DFT results

ωB97X-D3(BJ) run on gas-phase ligand exchange Cu(dmap)2 + Si2H6 → CuH(dmap) + CH3N(CH3)CH2CH(CH3)OSiH2SiH3, dmap: 1-dimethylamino-2-propoxide finished: Cu-O distance (reacting bond in the first reactant) = 1.88 Å, Cu-O Mayer bond order (reacting bond in the first reactant) = 1.17, Hirshfeld charge on the Cu in the first reactant = 0.57 e, Si-H distance (reacting bond in the second reactant) = 1.49 Å, Si-H Mayer bond order (reacting bond in the second reactant) = 0.95, Hirshfeld charge on the Si at the reaction site in the second reactant = 0.2 e
ωB97X-D3(BJ) run on gaseous Cu(acac)(N2), name: (acetylacetonato)(dinitrogen)copper finished: Cu-O distance (center to ligand) = 1.952 Å, Cu-N distance (center to ligand) = 1.867 Å, N-Cu-O angle = 131 degrees, O-Cu-O angle = 98 degrees
ωB97X-D3(BJ) run on gaseous CuO⁻, singlet, anion of: copper monoxide finished: Cu-O distance = 1.688 Å
ωB97X-D3(BJ) run on gas-phase ligand exchange Cu(acac)2 + SiH3N(CH3)2 → Cu(N(CH3)2)(acac) + SiH3OC(CH3)(CHC(CH3)(O)), acac: acetylacetonate finished: Cu-O distance (reacting bond in the first reactant) = 1.92 Å, Cu-O Mayer bond order (reacting bond in the first reactant) = 1.16, Hirshfeld charge on the Cu in the first reactant = 0.65 e, Si-N distance (reacting bond in the second reactant) = 1.72 Å, Si-N Mayer bond order (reacting bond in the second reactant) = 1.11, Hirshfeld charge on the Si in the second reactant = 0.34 e
PBE0-D3(BJ) run on gaseous Cu(dmamp)2, dmamp: 1-dimethylamino-2-methyl-2-propoxo finished: Cu-O distance (centre to ligand) = 1.861 Å, Cu-N distance (centre to ligand) = 2.065 Å, intrinsic atomic orbital charge on the central Cu = 1.17 e, Bader charge on the central Cu = 1.10 e
ωB97X-D3(BJ) run on gaseous Cu(acac)⁺, doublet, cation of: (acetylacetonato)copper finished: Cu-O distance (center to ligand) = 1.807 Å, O-Cu-O angle = 103 degrees
PBE0-D3(BJ) run on gaseous Cu(acac)(PH3), acac: acetylacetonato finished: Cu-O distance (centre to ligand) = 1.944 Å, Cu-P distance (centre to ligand) = 2.109 Å, intrinsic atomic orbital charge on the central Cu = 0.67 e, Bader charge on the central Cu = 0.59 e
ωB97X-D3(BJ) run on gaseous Cu(dmap), name: (1-dimethylamino-2-propoxo)copper finished: Cu-O distance = 1.887 Å, Cu-N distance = 2.070 Å, N-Cu-O angle = 96 degrees
ωB97X-D3(BJ) run on gas-phase ligand exchange Cu(hfac)(vtms) + AlH3 → CuH(vtms) + AlH2(hfac), hfac: hexafluoroacetylacetonate, vtms: vinyltrimethylsilane, SiC5H12 finished: Cu-O distance (reacting bond in the first reactant) = 1.97 Å, Cu-O Mayer bond order (reacting bond in the first reactant) = 0.84, Hirshfeld charge on the Cu in the first reactant = 0.46 e, Al-H distance (reacting bond in the second reactant) = 1.59 Å, Al-H Mayer bond order (reacting bond in the second reactant) = 0.95, Hirshfeld charge on the Al in the second reactant = 0.49 e
ωB97X-D3(BJ) run on the gas-phase protolysis Cu(acac)2 + HCOOH → Cu(HCOO)(acac) + Hacac, Hacac: acetylacetone (enol), acac: acetylacetonate finished: Cu-O distance (new bond in the first product) = 2.02 Å, Cu-O Mayer bond order (new bond in the first product) = 1.08, Hirshfeld charge on the Cu in the first product = 0.67 e, H-O distance (new bond in the second product) = 1.01 Å, H-O Mayer bond order (new bond in the second product) = 0.86
ωB97X-D3(BJ) run on the product complex of the gas-phase silylation Cu(P(CH3)3)(acac) + SiH4 → Cu(P(CH3)3)(SiH3) + Hacac, singlet; Hacac: acetylacetone (enol), acac: acetylacetonate finished: Cu-O distance (bond that the reaction breaks) = 2.98 Å, Cu-O Mayer bond order (bond that the reaction breaks) = 0.00, H-Si distance (bond that the reaction breaks) = 4.29 Å, H-Si Mayer bond order (bond that the reaction breaks) = 0.00, Cu-Si distance (bond that the reaction forms) = 2.30 Å, Cu-Si Mayer bond order (bond that the reaction forms) = 0.94
PBE0-D3(BJ) run on gaseous Cu(hfac)2(SMe2), hfac: hexafluoroacetylacetonato finished: Cu-O distance (centre to ligand) = 1.937 Å, Cu-S distance (centre to ligand) = 2.649 Å, intrinsic atomic orbital charge on the central Cu = 1.30 e, Bader charge on the central Cu = 1.26 e